Calculated properties

[HSE06 (relaxed in HSE06) + transition-state theory with r2SCAN prefactors] interstitial H in amorphous In-Zn oxide (In:Zn = 2:1), 168-atom sample no. 1 (remark: a learned potential made the glass; the activation energy is too high, to judge by measurements; the highest saddle's energy is only estimated): log10 of the defect diffusion coefficient in cm²/s for charge state +1 at 100 °C = -17.3, log10 of the defect diffusion coefficient in cm²/s for charge state +1 at 200 °C = -13.7, log10 of the defect diffusion coefficient in cm²/s for charge state +1 at 300 °C = -11.5, log10 of the defect diffusion coefficient in cm²/s for charge state +1 at 400 °C = -9.9
[r2SCAN on HSE06 geometries] quartz (SiO2) in #154, Re incorporated on the Si sublattice, charge -1, spin 2, about C2 symmetry, nucleus: O with 1 Si at 1.58 Å and 1 Re at 1.97 Å, 1.97 Å from the atom with the most spin, mean of 2 alike (remark: the ground state is unsure; in a test radical the isotropic part was over 25% off the all-electron value): a_iso(¹⁷O) = -9.50 MHz, A_dip(¹⁷O) (A∥ = A_iso + 2A_dip) = 2.62 MHz
[r2SCAN + Boltzmann transport] gamma-TiAl (remark: this method missed its lab check): λa at 295 K, electron mean free path from (ρλ)_a/ρph,a = 6.07 nm, phonon-limited electron mean free path at 295 K along the c axis, calculated as ρλ divided by the phonon-limited resistivity = 4.16 nm, current-weighted average electronic mean free path in the a direction at 295 K = 6.48 nm, current-weighted electron MFP along c at 295 K = 5.87 nm
[HSE06-D3(BJ)//r2SCAN+rVV10] tetragonal SrTiO3(001) exposing a bare TiO2 surface plane, etch step Cl2(g) → Cl (on 1 O and 1 Ti) + Cl (on 1 Ti) (Cl2 breaking its Cl-Cl bond), cell area 1.21 nm² (remark: not checked against measurements): ΔE_ads before reaction (negative if bound) = -0.60 eV, reaction energy from the separated reactants to the product = -1.27 eV
[rev-vdW-DF2] *CH3NC(CH3)O + *O → *CH3C(O)NCH2 + *OH on Rh(111) (remark: this method missed its lab check): activation energy relative to the separately adsorbed reactants = 1.37 eV
[PBEsol (partly with r2SCAN force constants) + T-matrix and Boltzmann transport] rutile GeO2 in P42/mnm, Si on Ge's site, neutral, 1e20 defects/cm³, averaged over directions (remark: the same calculation in r2SCAN missed its lab check): phonon thermal conductivity at 300 K with the defect's mass mismatch but unchanged force constants = 42.3 W/m-K, κL (300 K, defect IFC perturbation only) = 43.4 W/m-K
[r2SCAN meta-GGA] ordered PbZr0.5Ti0.5O3 in #160, P incorporated on the Ti sublattice: shortest P–O bond length, q = +1 = 1.70 Å, off-center displacement of P (charge state +1) = 0.11 Å, shortest P–O bond length, q = -1 = 1.55 Å, off-center displacement of P (charge state -1) = 1.42 Å
[HSE06 hybrid DFT] InP, Sb incorporated on the In sublattice, charge state +1, 1 unpaired electron (remark: from a small supercell, whose images affect the defect strongly): Sb self-force constant along the softest principal axis = 9.5 eV/Å², on-site IFC of Sb (intermediate axis) = 9.5 eV/Å², on-site spring constant k_max of antimony in the direction of greatest stiffness = 9.7 eV/Å²
[one-shot HSE06 on r2SCAN+rVV10 orbitals and geometries] a free-standing (001) film of 4 cation layers cut from tetragonal (P42/nmc) Hf0.5Zr0.5O2, indexed on a 3.6 × 3.6 × 5.2 Å cell, Hf and Zr in alternate planes, bare (remark: not checked against measurements; it may have no barrier to the lower form; only metastable; the k-mesh can miss a band edge): EA (bulk band edge, mean of both faces) = 2.76 eV
[HSE06//r2SCAN+rVV10] initially bare m-ZrO2(-111) after adsorption of 6.8 HCl/nm², removal of one surface atom as ZrCl4(g), cell area 1.33 nm² (remark: not checked against measurements; a rebuilt layer, which a real surface needn't reach; an upper bound): energy required for removal at the least strongly held site found, any ligands being taken from the surface = 3.67 eV
[r2SCAN meta-GGA] Mo in #229, one helium atom captured by a single vacancy, He coordinated by 14 Mo: ħω_min of the three He normal modes (frozen host) = 50 meV, second-lowest of the three local vibrational mode energies of He (host atoms fixed) = 50 meV, vibrational quantum hν of He in a rigid host (stiffest of three modes) = 50 meV
[LAK on r2SCAN geometries] amorphous mixed oxide of indium, gallium and zinc in the atomic proportions 3:1:2, O atom (bonded to 2 In and 1 Zn; 3.91 Å from the defect) at interstitial H (charge +1; as a hydroxyl; nearest metals In at 2.6 Å, In at 2.6 Å, In at 2.7 Å, Ga at 2.8 Å and Ga at 2.9 Å) (remark: such values missed their lab check; a learned potential made the glass; the sign means little, as η is near 1): ¹⁷O QCC (C_Q) = -4.27 MHz
[r2SCAN+rVV10] a-Al2O3 with a surface OH coverage of 7.2 per nm², reaction MoCl5 → MoCl4* + Cl* at a full inhibitor layer of hexanethiol (bound by HexSH + OH* → C6H13S* + H2O; 4.5 per nm²), supercell area of 1.11 nm² (remark: a surface atom is drawn up, over an unknown barrier; an unconfirmed saddle; one patch of a glass that a learned potential made; the slab has a lower form): dTS(Mo–O), reacting atoms = 2.01 Å, dTS(Cl–Al), reacting atoms = 2.20 Å, dTS(Mo–Cl), reacting atoms = 3.27 Å, dTS(O–Al), reacting atoms = 1.85 Å
[r2SCAN+rVV10] a shorted capacitor of polar (Pca21) Hf0.5Zr0.5O2 (001) between Mo(110) electrodes, 8 cation planes thick, ordered alloy, bcc Mo strained to fit the film, abrupt single-domain model, polarization counted from cubic fluorite, polarized from bottom to top, with one O moved from the film's outermost layer into the electrode at the top interface, one per 79 Å², neutral cell, planes counted from the interface that the polarization points away from (remark: not checked against measurements): local band energy relative to EF in cation plane 7, with the defect minus without = 0.05 eV, local band energy relative to EF in cation plane 8, with the defect minus without = 0.04 eV
[LC-ωPBE] C DB backed by three Si atoms near the 4H-SiC(11-20)/SiO2 interface, 0.8 Å into the 4H-SiC from interface 1, total charge 0, reaction: C• + H2 → C-H + H (remark: one path at one site in one model; the same calculation in HSE06 missed its lab check): energy of the initial state with respect to the neutral dangling bond plus free H2 = 0.26 eV, ETS relative to neutral DB + H2(g) = 0.68 eV, formation energy of the final state from the neutral dangling bond and gas-phase H2 = 0.05 eV, ΔE of reaction, isolated reactants to isolated products = -0.02 eV
[PBEsol ΔSCF on r2SCAN+rVV10 geometries] Ru(0001), with a quarter layer of O in hcp hollows (2×2), surface Ru atom (bonded to O and 9 Ru, and to N of the adsorbate; 0.9 Å below the adsorbate-free surface's top heavy atom) beside intact adsorbed HfCp(NMe2)3, coverage 0.99 per nm² (remark: its lab check passed, but had no case like this): Ru 3d5/2 binding energy (referenced to the Fermi level, calibrated to one measured line) = 280.14 eV, Ru 3d5/2 binding energy shift relative to the substrate peak = 0.15 eV
[ωB97M-V//ωB97X-D3(BJ)] dissociation of OH⁺ in vacuum into a neutral oxygen atom and a singly charged hydrogen cation (remark: not checked against measurements): E_diss at 0 K = 4.86 eV
[PBEsol + transition-state theory with r2SCAN vibrations] Ru2Al3 in I4/mmm, Al on Ru's site paired with one Ru vacancy (remark: the same calculation in r2SCAN missed its lab check on diffusion in compounds; uses lower magnetic states in which it wasn't relaxed): log10 of the defect diffusivity in the basal plane in cm²/s at 300 °C = -24.5
[transition-state theory on r2SCAN+rVV10] bare tungsten(110), reaction TaCl5 → TaCl4* + Cl* at a full inhibitor layer of (dimethylamino)trimethylsilane (bound by SiMe3(NMe2) → SiC5H14N* + ½ H2; 2.0 per nm²), 1.48 nm² supercell, gas pressure 10 Pa (remark: not checked against measurements; from a constrained structure, not a true saddle; the inhibitors move aside, over an unknown barrier; the top may be a constrained point on the way into the layer; with estimated vibrations): activation energy for reaction out of the adsorbed state from the Arrhenius equation at 400 °C = 0.27 eV, log10(ν / s⁻¹) of the reaction out of the adsorbed state at 400 °C = 13.6, base-10 logarithm of the unimolecular rate constant from the adsorbed state in s⁻¹ at 400 °C = 11.5, log10(k_rev/s⁻¹) at 400 °C = -8.1, log10 of the reactive sticking probability at 400 °C = -0.6
[r2SCAN+rVV10] Ge(110) surface with all other surface sites capped by H, reaction Si2H6(g) → SiH3* + SiH3* (dissociative adsorption) at two bonded surface atoms (bare Ge and bare Ge), surface supercell of 1.36 nm²: ZPE(TS) − ZPE(adsorbed state) = -0.04 eV, zero-point vibrational energy (ZPVE) correction to the TS energy, relative to the separated reactants = -0.03 eV, zero-point vibrational energy (ZPVE) correction to the adsorption energy of the reactant before it reacts = 0.01 eV, zero-point energy correction to the reaction energy from the separated reactants to the product = 0.06 eV
[r2SCAN on r2SCAN+rVV10 geometries] hydroxylated bixbyite In2O3(111) surface with 3.4 bridging OH groups per nm², surface In atom (bonded to 5 O; 1.5 Å below the adsorbate-free surface's top heavy atom) beside the adsorbed product of the step O-H* + Hf(NMe2)4 → O-Hf(NMe2)3* + HNMe2, adsorbed at an areal density of 0.56/nm² (remark: the product may have lower forms; less sure, as electrons probably drifted into a level that the hole pulls down): Q_Bader of In (final state, incl. core-hole charge) = 2.27 e
[transition-state theory on optB88-vdW//r2SCAN+rVV10] Cu2O(100) with bridging OH at an areal density of 5.6/nm², standing in for copper's native oxide, reaction CoCp(CO)2 → Co(C5H5)(CO)* + CO (CoCp(CO)2 = dicarbonyl(cyclopentadienyl)cobalt), 1.43 nm² supercell, gas pressure 10 Pa (remark: not checked against measurements; a structure isn't fully relaxed): EA (Arrhenius) for volatile product desorption at 250 °C = 0.48 eV, base-10 logarithm of the product desorption rate constant in s⁻¹ at 250 °C = 10.8
[DFT (PBEsol)] perovskite SrTiO3 supercell of 4 formula units with 1 Ti replaced by Ga and 1 H added interstitially, configuration: lowest-energy found, stress: none, space group: Pm, axes: pseudocubic (a ≤ b ≤ c) (remark: the same calculation in r2SCAN+rVV10 missed its lab check; the cell is polar, so this may be a frozen ferroelectric's response; omits the quantum motion that keeps real SrTiO3 non-polar): soft-mode frequency along the a axis = 133 cm^-1, soft TO mode frequency for E ∥ b = 48 cm^-1, soft phonon frequency for polarization along c = 87 cm^-1, fraction of the a-axis ionic permittivity due to the soft mode = 0.33, soft-mode share of the b-axis lattice permittivity = 0.51, Δε_soft/ε_ion along c = 0.10
[r2SCAN-D4//ωB97X-D3(BJ)] gas-phase dissociative electron attachment e⁻ + MgCl(OEt) → MgCl⁻ + OEt (remark: not checked against measurements; a structure keeps a stray imaginary mode): thermochemical threshold at 0 K = 2.36 eV